{"formula": "CsLiNiF6", "sg": "F-43m", "xc": "PBE+U", "mean electron effective mass [electron masses]": 3.26}
{"formula": "ordered Ba0.5Sr0.5TiO3", "sg": "P4mm, No. 99", "xc": "GGA-PBE", "mean electron effective mass [electron masses]": 0.63}
{"formula": "ordered AgGa0.5Al0.5S2", "sg": "Aem2, No. 39", "xc": "GGA-PBEsol", "remark": "doubtful: the gap is so narrow that the bands may be inverted", "mean electron effective mass [electron masses]": 0.13}
{"formula": "SnSiO4", "sg": "I-4", "xc": "GGA-PBEsol", "mean electron effective mass [electron masses]": 0.63}
{"formula": "GeHf5N8", "sg": "Pm, No. 6", "xc": "GGA-PBE", "remark": "doubtful", "mean electron effective mass [electron masses]": 0.45}
{"formula": "InBN2", "sg": "R3m", "xc": "GGA-PBEsol", "mean electron effective mass [electron masses]": 0.15}
{"formula": "BaSrF2Br2", "sg": "R-3m", "case": "on the lattice of BaSrF2Cl2", "xc": "vdW-DF-C09", "mean electron effective mass [electron masses]": 0.76}
{"formula": "GaB4N5", "sg": "R3m, No. 160", "case": "(10-10) in-plane biaxial strain of +2%", "xc": "GFN1-xTB (tight binding)", "remark": "doubtful: the gap is so narrow that the bands may be inverted", "mean electron effective mass [electron masses]": 2.11}
{"formula": "NbOCl3", "sg": "P42/mnm", "xc": "r2SCAN+D3(BJ)", "mean electron effective mass [electron masses]": 1.10}
{"formula": "indium gallium aluminum nitride (In3Ga2AlN6)", "sg": "P3m1, No. 156", "case": "strained +1.5% in shear between [11-20] and [1-100]", "xc": "GGA-PBEsol", "remark": "doubtful: the differences between the cells may be largely numerical noise or rounding", "mean electron effective mass [electron masses]": 0.08}
{"formula": "rhombohedral perovskite LaAlO3", "case": "(0001) in-plane biaxial strain of +1.6%", "xc": "optB88-vdW", "mean electron effective mass [electron masses]": 1.09}
{"formula": "H2CdSnO4", "sg": "Pm, No. 6", "xc": "PBE+U", "mean electron effective mass [electron masses]": 0.25}
{"formula": "ordered Mg0.5Zn0.5Se", "sg": "R3m, No. 160", "xc": "PW91", "mean electron effective mass [electron masses]": 0.13}
{"formula": "perovskite GdScO3", "case": "uniaxially strained by +3% along [100]", "xc": "MS2", "mean electron effective mass [electron masses]": 3.28}
{"formula": "GeTe", "case": "atomically thin sheet", "xc": "LDA", "remark": "doubtful", "mean electron effective mass [electron masses]": 0.08}
{"formula": "γ-Si3N4", "sg": "Fd-3m", "case": "+1.6% biaxial strain in the (110) plane, other dimensions held", "xc": "r2SCAN+D3(BJ)", "mean electron effective mass [electron masses]": 0.38, "lab value": "Si3N4 (amorphous): electron mass 0.5 m_e (film, approximate value)"}